Simulation summary

When hexagonal YRuP (space group P-62m) is calculated with r²SCAN, the resistivity times mean free path along worst axis is 140 ×10⁻¹⁶ Ω m².
When monoclinic AgZn8 (space group C2/m) is calculated with r²SCAN, the resistivity times mean free path along worst axis is 13.9 ×10⁻¹⁶ Ω m².
When Mg5Ga3 (space group Fmmm) is calculated with r²SCAN, the resistivity times mean free path along worst axis is 11.7 ×10⁻¹⁶ Ω m².
We ran r²SCAN on orthorhombic YRu2AlC (space group Cmcm) and found that its resistivity times mean free path along worst axis is 29.8 ×10⁻¹⁶ Ω m².
We ran r²SCAN on orthorhombic NbTcP (space group Pnma) and found that its resistivity times mean free path along worst axis is 20.4 ×10⁻¹⁶ Ω m².
We ran r²SCAN on hafnium lead carbide MAX phase and found that its resistivity times mean free path along worst axis is 38.9 ×10⁻¹⁶ Ω m².
We ran r²SCAN on YPd5Au2 (space group Pbam) and found that its resistivity times mean free path along worst axis is 31.7 ×10⁻¹⁶ Ω m².
We ran r²SCAN on hexagonal EuIn2 (space group P63/mmc) and found that its resistivity times mean free path along worst axis is 141 ×10⁻¹⁶ Ω m² and its spin polarisation of current is 39 %.
When hexagonal Ca2PtZn3 (space group P63/mmc) is calculated with r²SCAN, the resistivity times mean free path along worst axis is 14.2 ×10⁻¹⁶ Ω m².
When orthorhombic Pd5PtAu6 (space group Immm) is calculated with r²SCAN, the resistivity times mean free path along worst axis is 12.1 ×10⁻¹⁶ Ω m².
We ran r²SCAN on Y2Rh3IrGa4 (space group P-4m2) and found that its resistivity times mean free path along worst axis is 24.0 ×10⁻¹⁶ Ω m².
When monoclinic Ti4InAl (space group C2/m) is calculated with r²SCAN, the resistivity times mean free path along worst axis is 38.3 ×10⁻¹⁶ Ω m².
When tetragonal HfGa2 (space group I41/amd) is calculated with r²SCAN, the resistivity times mean free path along worst axis is 28.0 ×10⁻¹⁶ Ω m².
When tetragonal SrSn2Bi (space group P4/mmm) is calculated with r2SCAN+rVV10, the resistivity times mean free path along worst axis is 12.5 ×10⁻¹⁶ Ω m².
When tetragonal Ge5AsTe4 (space group I4/mmm) is calculated with r2SCAN+rVV10, the resistivity times mean free path along worst axis is 62.2 ×10⁻¹⁶ Ω m².
We ran r²SCAN on tetragonal MgPd9Cu2 (space group P4/mmm) and found that its resistivity times mean free path along worst axis is 9.10 ×10⁻¹⁶ Ω m².
We ran r²SCAN on α-samarium (space group R-3m) and found that its resistivity times mean free path along worst axis is 17.5 ×10⁻¹⁶ Ω m².
We ran r²SCAN on tetragonal Ca2ScNi7P3 (space group I-4m2) and found that its resistivity times mean free path along worst axis is 100 ×10⁻¹⁶ Ω m².
We ran r²SCAN on hexagonal In7Ga4 (space group P-6m2) and found that its resistivity times mean free path along worst axis is 13.9 ×10⁻¹⁶ Ω m².
When orthorhombic Ca2NiRh4B4 (space group Fmmm) is calculated with r²SCAN, the resistivity times mean free path along worst axis is 63.3 ×10⁻¹⁶ Ω m².
When orthorhombic Fe3Rh2Ir3 (space group Pmmm) is calculated with r²SCAN, the resistivity times mean free path along worst axis is 9.77 ×10⁻¹⁶ Ω m² and the spin polarisation of current is 13 %.
When tetragonal ErOs2Si2 (space group I4/mmm) is calculated with r²SCAN, the resistivity times mean free path along worst axis is 13.7 ×10⁻¹⁶ Ω m².
We ran r²SCAN on orthorhombic Ba2Pt3Ga (space group Pmm2) and found that its resistivity times mean free path along worst axis is 41.2 ×10⁻¹⁶ Ω m².
We ran r²SCAN on tetragonal Li2Pd5Sn (space group I4/mmm) and found that its resistivity times mean free path along worst axis is 20.6 ×10⁻¹⁶ Ω m².